Simulation summary

Q: What does PBEsol+D3 give for Ga2SiTe in I-42d, tetragonal?
A: The computed minimum direct band gap is 0.944 eV.

Q: What does DFT-LDA give for BaP3 in C2/m, monoclinic (biaxially strained by +3% in the (100) plane)?
A: The computed minimum direct band gap is 0.681 eV.

Q: What does hybrid DFT (HSE06) give for Mg2Pb3S5 in R-3m, rhombohedral?
A: The computed minimum direct band gap is 1.394 eV.

Task: estimate the HISS+SOC result for MgAl2Te4 in P4/nbm.
Answer: computed minimum direct band gap 0.958 eV

Q: What does hybrid DFT (HSE06) give for ordered Mg0.5Hg0.5Se in R-3m, rhombohedral?
A: The computed minimum direct band gap is 2.155 eV.

Task: estimate the DD-RSH-CAM result for LiNaO in P4/nmm.
Answer: computed minimum direct band gap 5.117 eV

Task: estimate the HSE06+D3(BJ) result for antimony selenide (Sb2Se3) in P-1, triclinic (lattice parameters set to Sb2S3 values).
Answer: computed minimum direct band gap 1.564 eV
When unstrained Sb2Se3 (phase not stated) is measured, the smallest direct gap is 1.17 eV (polycrystal, stoichiometric).

Q: What does hybrid DFT (HSE06) give for AgS2Y in P2/m, monoclinic?
A: The computed minimum direct band gap is 3.100 eV.

Q: What does hybrid DFT (HSE06) give for AgBaBiSr in F-43m, cubic (pressurized to 4 GPa)?
A: The computed minimum direct band gap is 0.748 eV.

Task: estimate the DFT (r2SCAN) result for Ruddlesden-Popper Ba2ZrO4 in I4/mmm (-3% biaxial strain in the (001) plane).
Answer: computed minimum direct band gap 3.966 eV

Q: What does DD-RSH-CAM give for MoN3Sc in Ama2, orthorhombic (+4.5% (100) biaxial strain, out-of-plane dimension fixed)?
A: The computed minimum direct band gap is 2.555 eV.

Q: What does SCAN0 give for Cs2KRbPt2C4 in Cm (-3% biaxial strain in the (010) plane, other dimensions held)?
A: The computed minimum direct band gap is 2.390 eV.

Q: What does DFT-LDA give for Ca6S5Se in C2/m, monoclinic?
A: The computed minimum direct band gap is 2.725 eV.

Task: estimate the DFT (PBEsol) result for Rb2HgZnF6 in Fm-3m.
Answer: computed minimum direct band gap 1.537 eV

Task: estimate the hybrid DFT (HSE06) result for ordered LiTa0.5Nb0.5O3 in Amm2, orthorhombic (+1% (001) biaxial strain, out-of-plane dimension fixed).
Answer: computed minimum direct band gap 5.090 eV

Q: What does DFT (PBEsol) give for Ge2Pb3Se2Te3 in Imm2, orthorhombic (lattice parameters set to Pb3Sn2Se2Te3 values)?
A: The computed minimum direct band gap is 0.362 eV.

Task: estimate the hybrid DFT (HSE06) result for strontium magnesium fluoride (SrMgF4) in I41/a, tetragonal.
Answer: computed minimum direct band gap 8.996 eV

Task: estimate the optB88-vdW result for AlLaLi2O4 in I-42m, tetragonal (biaxially strained by +1.6% in the (110) plane).
Answer: computed minimum direct band gap 4.681 eV

Task: estimate the r²SCAN+rVV10 result for rhombohedral Al4C3 in R-3m.
Answer: computed minimum direct band gap 2.361 eV

Q: What does hybrid DFT (HSE06) give for Sc2GaN3 in C2/m (on the lattice of Sc2InN3)?
A: The computed minimum direct band gap is 2.149 eV.

Task: estimate the mBEEF result for ordered AlP0.25As0.25Sb0.5 in R3m, rhombohedral.
Answer: computed minimum direct band gap 1.060 eV

Task: estimate the DD-RSH-CAM result for ordered Na0.5Li0.5BeSb in P-3m1, trigonal (under uniaxial strain of +2.4% in the [11-20] direction).
Answer: computed minimum direct band gap 1.844 eV

Q: What does hybrid DFT (HSE06) give for ordered Mg0.25Hg0.5Zn0.25Te in P-4m2, tetragonal (lattice parameters set to CdHg2ZnTe4 values)?
A: The computed minimum direct band gap is 1.080 eV.

Task: estimate the hybrid DFT (HSE06) result for ordered Cd0.6Zn0.4Se0.4Te0.6 in Imm2, orthorhombic (biaxially strained by -2% in the (010) plane).
Answer: computed minimum direct band gap 1.400 eV, strain energy 6.003 meV atom⁻¹ and average of the two in-plane principal stresses (tension taken as positive) -1.603 GPa